r²SCAN+rVV10 with HSE06 band edges gives Pbcn FeAl3Si2(100) on P21/c ZrO2(110) (remark: this method failed a lab check: a barrier's change between two metals on one substrate) a barrier height ΦBn of 1.17 eV and a barrier height ΦBp of 4.03 eV.